According to HSE06 hybrid DFT, CaOsN3 (space group Cmcm, no. 63) (remark: doubtful: it includes the strain energy of another functional's geometry) has an energy of formation of 0.05 eV per atom.
At the PET-MAD-S 1.6 (machine-learned potential) level, Cd5HgS3Te3 (space group Cm, no. 8) (ε_biax = +1.6% in the (001) plane, all other strains zero) shows an energy relative to the unstrained cell of 4.633 meV/atom and a mean in-plane stress, positive in tension of 1.499 GPa.
According to r2SCAN meta-GGA, NdYIn2Al4 (space group P4/mmm, no. 123) (remark: without LO-TO splitting) has a top optical phonon of 265 cm⁻¹.
According to OFR2, UCo2Ge2 (space group I4/mmm, no. 139) ((001) biaxial strain, ε = +1.6%) (remark: doubtful: the run may have ended in a false, metastable or unconverged electronic or spin state) has a density of states within about 0.2 eV of the Fermi level of 0.800 states/eV per atom, a spin polarisation near the Fermi level of 17.84 % and a largest spin moment on one atom of 2.000 μB.
According to r2SCAN meta-GGA, Cs2HfO3 (space group Cmcm, no. 63) has an energy of formation of -2.70 eV per atom.
When unstrained BiOBr (P4/nmm) is measured, the smallest direct gap is 3.0 eV (293 K, optical absorption). At the evGW0@r2SCAN level, tetragonal bismuth oxybromide (space group P4/nmm, no. 129) ((001) biaxial strain, ε = -4.5%) shows a computed smallest direct gap of 4.877 eV and a median energy of the optical transitions of 7.741 eV.
According to GW (G₀W₀@r2SCAN), ZnIn2GeO6 (space group R3, no. 146) (-2.4% uniaxial deformation along [0001]) has a computed smallest direct gap of 3.567 eV.
At the HSE06+D3 level, InGa7Se5S3 (space group P3m1, no. 156) (at a pressure of 3 GPa) shows a computed band gap of 1.68 eV.